Simulation summary

1. monoclinic hafnium(IV) oxide, iridium in an interstitial position (Irᵢ), charge 0, spin 1/2, about C1 symmetry, nucleus: O with 1 Ir at 2.07 Å and 3 Hf at 2.15 to 2.20 Å, 2.07 Å from the atom with the most spin: hybrid DFT (HSE06) (remark: this charge is never the stable one) ¹⁷O isotropic hyperfine coupling constant -8.49 MHz, ¹⁷O dipolar hyperfine coupling T (A∥ = a_iso + 2T) -0.99 MHz, ¹⁷O quadrupolar coupling constant CQ -4.84 MHz, EFG asymmetry parameter η 0.63, net unpaired spin inside the atomic Voronoi polyhedron 0.005 electrons, s-orbital spin population in the atom's PAW sphere 0.001 electrons
2. corundum (aluminum(III) oxide), gallium-zinc pair (Ga_{Al}–Zn_{Al}), charge 0, spin 1/2, about C1 symmetry, nucleus: O with 4 Al at 1.87 to 2.01 Å, 2.52 Å from the atom with the most spin: DD-PBE0 on HSE06 geometries (remark: HSE06, which gave the structure, may spread the hole too far) ¹⁷O isotropic hyperfine coupling constant -16.4 MHz, ¹⁷O dipolar hyperfine coupling T (A∥ = a_iso + 2T) -17.7 MHz, ¹⁷O quadrupolar coupling constant CQ -1.11 MHz, net unpaired spin inside the atomic Voronoi polyhedron 0.099 electrons
3. monoclinic zirconium(IV) oxide (P2₁/c, no. 14), chlorine-nitrogen pair (Cl_{O}–N_{O}), charge +1, spin 1/2, on the O site with 3 Zr at a mean 2.09 Å and the O site with 3 Zr at a mean 2.09 Å, about C1 symmetry, nucleus: O with 3 Zr at 2.10 to 2.13 Å, 2.72 Å from the atom with the most spin: PBEsol on HSE06 geometries (remark: this charge is never the stable one) ¹⁷O isotropic hyperfine coupling constant -16.5 MHz, ¹⁷O dipolar hyperfine coupling T (A∥ = a_iso + 2T) -8.09 MHz, ¹⁷O quadrupolar coupling constant CQ 1.37 MHz, net unpaired spin inside the atomic Voronoi polyhedron 0.053 electrons